DFT results

1. reactant complex of the gas-phase ligand exchange WH2Cp2 + AlCl3 → WHCp2Cl + AlHCl2, singlet spin state: PW6B95-D3(BJ)//ωB97X-D3(BJ) (remark: not checked against measurements) relative enthalpy at 298 K (vs. separated reactants) -161.5 kJ/mol
2. bare Cu2O(111), ordered monolayer of the thiol C11H24S (R-SH → RS* + H*, R = undecyl, H* on a surface anion), 3.23 molecules per nm², 1 per cell: rev-vdW-DF2 (remark: this kind of calculation missed its lab check; such changes were mostly too negative; a non-stoichiometric surface may be more stable; includes a rearrangement of the surface) coating-induced work function change Δφ from the vacuum level shift under flat-band conditions -1.39 eV
3. Al-doped 3C-SiC (F-43m) with 3.12% of the C sites substituted (1.5×10²¹ cm⁻³), neutral dopants on a regular lattice, r2SCAN cell of the dopant-free crystal, SOC off: TASK on r2SCAN geometries (remark: not checked against measurements; the valence band edge is ill-defined) energy shift on doping of the lowest component of the split valence band maximum in the majority-spin channel -0.308 eV, weight of the valence band maximum (VBM) state in its lowest split level, majority spin 74 %, doping-induced shift of the second-lowest level of the split valence band edge (majority spin) 1.272 eV, spectral weight of the second-lowest-energy component of the split valence band maximum in the majority-spin channel 22 %
4. polar orthorhombic HfO2 (space group Pca2₁), film orientation (111), biaxial strain +1%, domain state: single, tensor axes: 1 = long axis, 3 = P direction from the fluorite reference: r2SCAN meta-GGA (remark: not checked against measurements) d33,eff of a clamped film along the film normal -1.68 pm/V
5. amorphous InGaO_x (In/Ga = 3/1), O atom (bonded to 4 In; 2.94 Å from the defect) at an O vacancy (charge +2; the missing O was bonded to 4 In; nearest metals In at 2.4 Å, In at 2.5 Å, In at 2.6 Å, In at 3.1 Å and In at 3.2 Å): LAK on r2SCAN geometries (remark: such values missed their lab check; a learned potential made the glass; includes a lasting rearrangement of the glass) ¹⁷O NMR quadrupolar coupling parameter C_Q 2.17 MHz
6. Pnma Rh2Si(010) under a thin melt-quenched TiN layer, 45×10¹⁴ atoms/cm² in the layer, 2-sample average, 80 Å² lateral cell: r2SCAN meta-GGA (remark: not checked against measurements; a learned potential made the layer; so thin a layer can crystallize, which makes the result depend on the cell; a wider cell would probably scatter more) share of surface-reflected electrons that conserve k∥ 0.68, electron interband reflection coefficient 0.56
7. gas-phase dissociative electron attachment e⁻ + ZrCl(OMe)3 → Zr(OMe)3 + Cl⁻: PBE0-D3(BJ)//ωB97X-D3(BJ) (remark: not checked against measurements) thermochemical threshold E_th(0 K) 1.61 eV
8. clean Si(001)-(2×1), reaction NH3(g) → NH2* + H* (dissociative adsorption; NH2 goes to the Si atom and H to the Ge atom) at the two atoms of one dimer (bare Si and bare Ge), 2.36 nm² slab cell: transition-state theory on HSE06-D3(BJ)//r2SCAN+rVV10 (remark: r2SCAN+rVV10 missed its lab check on barriers) log10 of the rate constant in s⁻¹ from the adsorbed state at 1000 °C 8.2